r²SCAN+rVV10 predicts that Rb2Se3 (Cmc21) has an exothermicity of the O2 uptake reaction of 3.37 eV per molecule and a first-step O2 uptake by mass of 5.9 %.

r²SCAN predicts that Hg2P2Se6 (C2/c, monoclinic) (species: O2, start: crystal) has an exothermicity of the O2 uptake reaction of 5.57 eV per molecule and a first-step O2 uptake by mass of 8.5 %.

r²SCAN gives KPt2InS6 (C2/m, monoclinic) an exothermicity of the O2 uptake reaction of 4.41 eV per molecule and a first-step O2 uptake by mass of 3.5 %.

r²SCAN+rVV10 gives Tl3SbS3 (R3m, rhombohedral) an exothermicity of the O2 uptake reaction of 4.27 eV per molecule and a first-step O2 uptake by mass of 7.7 %.

r²SCAN gives CdGeN2 (cadmium germanium nitride) (I-42d, tetragonal) (remark: the crystal is unstable) an exothermicity of the O2 uptake reaction of 5.30 eV per molecule.

r²SCAN+rVV10 gives Ru3As4Te2 (P2_1/c, monoclinic) an exothermicity of the O2 uptake reaction of 3.54 eV per molecule and a first-step O2 uptake by mass of 9.3 %.

r²SCAN+D4 predicts that IrAsTe (Pmn2_1, orthorhombic) (remark: the crystal is unstable) has an exothermicity of the O2 uptake reaction of 3.03 eV per molecule.

r²SCAN gives Ba2ZnP2 (Ibam, orthorhombic) an exothermicity of the O2 uptake reaction of 8.53 eV per molecule and a first-step O2 uptake by mass of 15.9 %.

r²SCAN gives Cs3Au3Sb2 (R-3m) (species: O2, start: crystal) an exothermicity of the O2 uptake reaction of 4.98 eV per molecule and a first-step O2 uptake by mass of 1.9 %.

r²SCAN+rVV10 gives K3Sb2Te3 (R3, rhombohedral) (remark: the crystal is unstable) an exothermicity of the O2 uptake reaction of 5.94 eV per molecule.

r²SCAN+rVV10 predicts that K4Sr2SnAs4 (P63cm) has an exothermicity of the O2 uptake reaction of 7.92 eV per molecule and a first-step O2 uptake by mass of 3.6 %.

r²SCAN+rVV10 gives beta-AuSe (C2/m) an exothermicity of the O2 uptake reaction of 2.08 eV per molecule and a first-step O2 uptake by mass of 11.6 %.